First-principles data

DD-PBE0 gives N on O's site in amorphous Ga-Zn oxide (Ga:Zn = 2:1) (at an O site originally bonded to Ga at 1.84 Å, Ga at 1.86 Å, Ga at 1.87 Å) (remark: a learned potential made the glass; not checked against measurements, and a related check on crystals missed; a single hole may be bound too weakly; one site in one model) an effective correlation energy U_eff of -0.08 eV. DFT (r2SCAN) gives GaN (wurtzite), Sc content 33.3% of cation sites (biaxially strained (-1%) (0001) film, single Ga32Sc16N48 SQS, coherent polarization reversal through the layered hexagonal phase) (remark: not checked against measurements) a switching barrier Eb of 381.8 meV per formula unit and a reaction energy of polarization switching, E_final − E_initial, without dopant rearrangement of 0.7 meV per formula unit. r2SCAN+rVV10 predicts that a 4-atom Rh cluster on bare TiC(100) (unreacted with the surface) (remark: this method missed its lab check; rests on an intact structure that is metastable against reacting with the surface) has an energy of the heaped or upright form less the flat-lying form of 1.33 eV. transition-state theory with Eckart tunneling on PW6B95-D3(BJ)//ωB97X-D3(BJ) gives the gas-phase reaction MoO2Br2 + SiH3NHSiH3 → MoO2(N(SiH3)2)Br + HBr (second reactant: a molecular model of an imide bridge; surface modeled: silicon nitride) (remark: not checked against measurements) a log₁₀ of the second-order rate constant (cm³ molecule⁻¹ s⁻¹) in the infinite-pressure limit at 100 °C of -25.4, a log₁₀ of the second-order rate constant (cm³ molecule⁻¹ s⁻¹) in the infinite-pressure limit at 200 °C of -23.3, a log₁₀ of the second-order rate constant (cm³ molecule⁻¹ s⁻¹) in the infinite-pressure limit at 300 °C of -21.9 and a log₁₀ of the second-order rate constant (cm³ molecule⁻¹ s⁻¹) in the infinite-pressure limit at 400 °C of -20.9. ωB97M-V//ωB97X-D3(BJ) predicts that the reaction TaClBr(g) + e⁻ → TaBr(g) + Cl⁻(g) (remark: not checked against measurements; includes a large, rough spin-orbit shift; a ground state's spin is unsure) has a thermochemical threshold at 0 K of 1.37 eV. HSE06 on r2SCAN geometries gives β-phase Ga2O3 (C2/m) at a doping level of 1.6×10²¹ cm⁻³ (B substituting for 4.17% of the Ga atoms) (ordered array of neutral impurities, 4 nearest-neighbor O, pure host's r2SCAN lattice, local symmetry Cs, spin-orbit coupling neglected) (remark: not checked against measurements; another form is close in energy, and other methods may prefer it) an electron–dopant scattering potential (rms matrix element × cell volume) for states 0.67 Å⁻¹ apart and 1.21 eV from the band edge of 68 eV Å³. optB88-vdW//rev-vdW-DF2 gives the reaction cyclo[CH(SiH3)CHCHCHCH]* → cyclo[CH(SiH2)CHCHCHCH]* + H* on Si-terminated Mo3Si(110) (remark: not checked against measurements) a reaction energy with each species adsorbed separately of 0.18 eV. DFT (r2SCAN) gives Si on O's site in α-Al2O3 (R-3c) (charge +4, Si relaxed off the site, like an interstitial beside a vacancy) an on-site force constant of Si along the softest direction of 7.1 eV/Å², a Si self-force constant in the principal direction of intermediate stiffness of 31.8 eV/Å² and an on-site IFC of Si (stiffest axis) of 38.0 eV/Å². r2SCAN+rVV10//rev-vdW-DF2 predicts that the reaction NBN* → BN* + N* on Mo(321) (remark: the same calculation in rev-vdW-DF2 missed its lab check) has an activation barrier relative to the adsorbed reactant of 0.96 eV. harmonic transition-state theory on r2SCAN+rVV10//rev-vdW-DF2 gives the reaction Al(iPr-amd)(C2H5)2* → Al(iPr-amd)(C2H5)* + C2H5* on Al/Co-terminated CoAl(110) (iPr-amd: N,N'-diisopropylacetamidinate) (remark: the same calculation in rev-vdW-DF2 missed its lab check on barriers; the saddle has no imaginary mode on a rigid slab; the slab's lower magnetic state isn't used) a base-10 logarithm of the forward reaction rate constant in s⁻¹ at 200 °C of 9.9, a base-10 logarithm of the forward reaction rate constant in s⁻¹ at 300 °C of 10.1, a base-10 logarithm of the forward reaction rate constant in s⁻¹ at 400 °C of 10.3, a log10 of the backward rate constant in site⁻¹ s⁻¹ at 300 °C and unit coverages of 1.2 and a log10 γ at 300 °C, γ = reaction probability per gas-surface collision of 0.0. a mean-field microkinetic model on optB88-vdW//rev-vdW-DF2 (worse than guessing on published processes) gives plasma-free ALD of Ru metal on Ru(0001) with the ethyl complex CpRu(CO)2(C2H5) and H2O (doses: 10 Pa for 2 s then 100 Pa for 10 s, with 5 s purges) (remark: this model missed its lab check; the model has no sink for the precursor's carbon, so any that stays limits growth; self-limited growth) a net growth per cycle (GPC) of Ru at 400 °C of 2.9 atoms/nm². HISS gives O-site Cl in amorphous In-Zn mixed oxide ([In]:[Zn] = 2:1) (O site whose first shell was In at 2.13, 2.17, 2.18 and 2.24 Å, electron chemical potential at the CBM, atomic chemical potentials set by ½Cl2 and ½O2) (remark: a learned potential made the glass; not checked against measurements; one site in one model) an energy required to form the defect in charge state +1 of 1.84 eV. PBEsol ΔSCF on r2SCAN geometries predicts that the nitrogen–nitrogen complex (NS–NS) in molybdenite (MoS2) (P63/mmc) (2H polytype, at the measured lattice, charge 0, atom: N with 1 N at 1.53 Å and 3 Mo at 2.03 Å, part of the defect) (remark: such values missed their lab check) has a N 1s BE shift referenced to the nitrogen-on-sulfur defect with charge -1 of 2.52 eV. r2SCAN+rVV10 predicts that orthorhombic Pbcn HfO2 (+3% biaxial strain relative to the polar phase's (011) plane, lowest-energy orientation for this phase) has an average AIM (Bader) charge of Hf of 2.74 e and an average AIM (Bader) charge of O of -1.37 e. RPBE predicts that a lone Cu atom on otherwise adsorbate-free θ-TaN(0001) with Ta as the outermost layer (without surface reaction) (remark: the same calculation in r2SCAN+rVV10 missed its lab check) has an energy gain on adsorption of an isolated atom, E(slab) + E(free atom) − E(adatom/slab) of 3.30 eV. DFT (PBEsol) gives Zn/Zr co-substituted wurtzite AlN with cation-site fractions of 12.5% Zn and 12.5% Zr (unstressed single-domain crystal, disorder represented by a single Al36Zn6Zr6N48 quasirandom cell) (remark: not checked against measurements) a piezoelectric tensor element e33 of 2.30 C m⁻², a piezoelectric tensor element e31 of -0.80 C m⁻², a piezoelectric tensor element e15 of -0.32 C m⁻² and an e31,f of -1.89 C m⁻². B2GP-PLYP-D3(BJ)//ωB97X-D3(BJ) predicts that the reaction GeHF3(g) + e⁻ → GeHF2(g) + F⁻(g) (remark: not checked against measurements) has a thermochemical threshold at 0 K of 2.12 eV. DFT (r2SCAN) gives a rhodium-on-silicon substitution (RhSi) in β-Si3N4 (P63/m) (N↑ − N↓ equivalent to 2 μB at q = -1 and 3 μB at q = -2) an offset ΔQ of the potential energy curve minima for charge states -1 and -2 of 1.84 amu^½ Å and a maximum atomic displacement between charge states -1 and -2 of 0.17 Å. PBE0-D3(BJ)//ωB97X-D3(BJ) predicts that the reactant complex of the gas-phase reaction HfCpCl3 + HOSiH2OSiH2OH → Hf(OSiH2OSiH2OH)CpCl2 + HCl (singlet; second reactant: a molecular model of a pair of neighbouring silanols; surface modeled: silica) (remark: not checked against measurements) has a ΔH_298 with respect to the isolated reactants of -82.5 kJ mol⁻¹. r2SCAN ΔSCF on r2SCAN+rVV10 geometries gives a surface O atom (bonded to Si, and to Si of the adsorbate; 0.4 Å below the adsorbate-free surface's top heavy atom) beside the adsorbed product of the step O-Si(SiCl3)Cl2* + H2O → O-Si(SiCl3)Cl(OH)* + HCl (earlier: Si2Cl6 binds at O-H and loses Cl as HCl; SiCl3 = trichlorosilyl) on amorphous SiO2 surface with OH at an areal density of 4.1 nm⁻² (surface concentration Γ = 0.69 nm⁻²) (remark: its lab check passed, but had no case like this; one small patch, and a learned potential made the glass; the surface is metastable, as it has a lower form; the product may have lower forms) a BE(O 1s) relative to E_vac of the surface prior to adsorption (single-line experimental calibration) of 538.01 eV, an EB(O 1s) − EB(substrate O 1s) of -0.19 eV, an initial-state contribution to the O 1s core-level shift relative to the substrate peak of -0.06 eV and an O 1s XPS shift due to final-state effects, measured from the substrate's own peak of -0.13 eV. HSE06 on r2SCAN+rVV10 geometries predicts that Mn in place of Hf at the 180° domain wall on (010) in polar orthorhombic (Pca21) Hf0.5Zr0.5O2 (with the tetragonal pattern reversed and the polar layers in register, which is locally Pbca, cations ordered in planes that alternate along c, charge 0, defect at (0, 0, 0) of the non-polar parent's cell, one defect per 53 Å² of wall) (remark: not checked against measurements) has a defect binding energy at the domain wall, where positive values favour binding of 0.000 eV and an absolute value of the defect energy difference between the two domains of 0.001 eV. PBEsol (partly with r2SCAN force constants) + T-matrix and Boltzmann transport gives a scandium-on-carbon substitution (ScC) in 4H-SiC (4H structure, Sc relaxed to an interstitial-like position next to the vacant hexagonal carbon site, defect charge +1, 1×10²⁰ defects per cm³, excluding scattering by free carriers) (remark: the same calculation in r2SCAN missed its lab check on dopants that give free carriers; the defect's scattering is probably a little low; from a small supercell, whose images affect the defect strongly) a ⟨τph-def⁻¹⟩ at 2 THz of 0.55 ns⁻¹, a ⟨τph-def⁻¹⟩ at 3 THz of 3.4 ns⁻¹, a ⟨τph-def⁻¹⟩ at 4 THz of 15 ns⁻¹, a ⟨τph-def⁻¹⟩ at 6 THz of 210 ns⁻¹, a ⟨τph-def⁻¹⟩ at 8 THz of 220 ns⁻¹ and a ⟨τph-def⁻¹⟩ at 12 THz of 220 ns⁻¹. r2SCAN with HSE06 band edges predicts that a carbon-on-oxygen substitution (CO) in wurtzite ZnO (using elemental reference phases for the atomic chemical potentials) (remark: not checked against measurements) has a defect formation energy at mid-gap of 7.42 eV and a most stable charge state with the Fermi level at midgap of 1 e. transition-state theory on rev-vdW-DF2//r2SCAN+rVV10 predicts that the reaction RuO4 → RuO3* + O* at a full inhibitor layer of pyridine (bound by pyridine → C5H4N* + ½ H2; 4.5 per nm²) on TiN(100) (clean surface) (surface cell area 1.78 nm², p = 10 Pa) (remark: not checked against measurements; from a constrained structure, not a true saddle; its electronic state is in doubt; other bonds change too; with estimated vibrations) has a lg(k_rev/s⁻¹), T = 250 °C of -3.5. PBE0-D3(BJ)//ωB97X-D3(BJ) predicts that the gas-phase DEA channel AlCl(AsH3) + e⁻ → AlCl⁻ + AsH3 (remark: not checked against measurements) has a thermochemical threshold at 0 K of -0.13 eV. DFT (r2SCAN) predicts that the (010) HfSi2 surface (Cmcm) (C49 structure, axes c < a < b, 21.9 Å slab, relaxed in the 1×1 cell, cut between atomic planes 1.55 Å apart, with Si outermost on both sides) has a vacuum work function of 4.2 eV. r2SCAN+rVV10 with HSE06 band edges predicts that Sn on Ge's site in cristobalite-like GeSe2 (I-42d) (in the growth that favours it most, with chemical potentials relative to the elements of -0.58 eV for Sn and -0.15 eV for Ge) (remark: not checked against measurements) has a defect formation energy of the +2 charge state for EF at the valence band edge of 1.20 eV, a defect formation energy of the 0 charge state for EF at the valence band edge of 0.26 eV, a defect formation energy of the -1 charge state for EF at the valence band edge of 2.46 eV, a defect formation energy of the -2 charge state for EF at the valence band edge of 4.28 eV and a defect formation energy at mid-gap of 0.26 eV. ωB97M-V//PBE0-D3(BJ) predicts that the gas-phase reaction AlMe2Cl + H2O → AlMe2(OH) + HCl (remark: not checked against measurements) has a reaction enthalpy ΔHr at T = 298 K of 29.1 kJ mol⁻¹, a Gibbs energy change on reaction at 298 K and 1 bar of 29 kJ mol⁻¹, a Gibbs energy change on reaction at 500 K and 1 bar of 29 kJ mol⁻¹ and a Gibbs energy change on reaction at 700 K and 1 bar of 28 kJ mol⁻¹. hybrid DFT (HSE06) predicts that a lanthanum-on-silicon substitution (LaSi) in zinc-blende GeSi has a nearest-neighbour La–Ge distance, charge state +1 of 2.79 Å, a distance of the La atom from the lattice site, charge +1 of 1.18 Å, a nearest-neighbour La–Ge distance, charge state 0 of 2.79 Å, a distance of the La atom from the lattice site, charge 0 of 1.18 Å, a nearest-neighbour La–Ge distance, charge state -1 of 2.81 Å and a distance of the La atom from the lattice site, charge -1 of 1.17 Å. rev-vdW-DF2 gives CH3CHC adsorbed on Rh(211) (remark: this method missed its lab check) a formation energy relative to CH4(g) and H2(g) of 1.91 eV. ωB97M-V//ωB97X-D3(BJ) gives Ir(PF3)2⁺ → PF3⁺ + Ir(PF3) (gas phase) (remark: not checked against measurements) an energy of dissociation at 0 K of 5.24 eV. LAK with a full core hole on r2SCAN geometries predicts that an O atom (of a hydroxyl; neighbours Ga at 1.89 Å (which has 4 O), Ga at 1.99 Å (5 O); H at 0.985 Å; 0.98 Å from the defect) at interstitial H (charge +1; as a hydroxyl; nearest metals Ga at 2.4 Å, Ga at 2.5 Å, Ga at 2.8 Å, Ga at 3.3 Å and Ga at 3.3 Å) in Ga2O3 (amorphous) (broadened by 1 eV, energy scale aligned to the experimental peak of ZnO) (remark: such values missed their lab check; a learned potential made the glass; includes a lasting rearrangement of the glass) has a X-ray absorption onset E_onset at the O K edge (0.25 Mb criterion) of 534.55 eV, an E_centroid (O K-edge XAS, 528–548 eV) of 539.80 eV, an energy of the 1st of 2 peaks in the oxygen K-edge X-ray absorption spectrum of 536.7 eV and an energy of the 2nd of 2 peaks in the O K-edge XANES of 539.1 eV.